DFT results

| formula | space group | method | DOS near EF (about ±0.2 eV) [states/eV per atom] |
|---|---|---|---|
| molybdenum antimonide (MoSb) | P6₃/mmc, No. 194 | revTPSS | 0.633 |
| B₂NAs | C2/m, No. 12 | rev-vdW-DF2 | 0.121 |